First-principles data

According to PBEsol, iron replacing zinc (Fe_Zn) in ZnInGaO₄ (IGZO) in R3m, no. 160 (ordered approximant, q = +2 defect with 4 unpaired e⁻) (remark: its small supercell probably lowers the symmetry) has a distance from Fe to O (the 5th nearest O) of 2.06 Å and a stretching force constant between Fe and O (the 5th nearest O) of 1.8 eV/Å². At the HSE06 level, iron replacing gallium (Fe_Ga) in β-gallium sesquioxide in C2/m, no. 12 (charge-neutral, spin S = 5/2, on the Ga(oct) sublattice) shows a distance from Fe to O (the 2 nearest O) of 1.95 Å, a stretching force constant between Fe and O (the 2 nearest O) of 6.3 eV/Å², a distance from Fe to O (the 3rd nearest O) of 1.96 Å, a stretching force constant between Fe and O (the 3rd nearest O) of 5.6 eV/Å², a distance from Fe to O (the 4th nearest O) of 2.06 Å and a stretching force constant between Fe and O (the 4th nearest O) of 3.0 eV/Å².